When neutral V_Cu in InCu₂Pd (P4/mmm, no. 123) (32-atom cell, μi = μi(pure element)) is calculated with SevenNet-0 (machine-learned potential), the formation energy is 0.2 eV.
We ran DFT-HSE06 on neutral V_In in InRu₃Ta₂ (P4/mmm, no. 123) (cell size N_atoms = 24) and found that its density of states within about 0.4 eV of the Fermi level is 0.479 states/eV per atom.
We ran DFT-r2SCAN on the (110) face of Al₂Co₅Ti₃ (P4/mmm, no. 123) (8.2 Å thick film) (remark: doubtful) and found that its surface energy is 2.3 J/m².
We ran mBEEF on Mo_Zr (14-fold site) in Zr₃GeN (Cmcm, no. 63) (1 in every 18 substituted) and found that its density of states within about 0.4 eV of the Fermi level is 0.434 states/eV per atom.